Simulation summary

At the HSE06 hybrid DFT level, rock-salt TlBr in Fm-3m (on the lattice of TlCl) shows a theoretical band gap of 2.40 eV. As measured, unstrained TlBr (CsCl type, Pm-3m) has a band gap of 2.7 eV (approximate).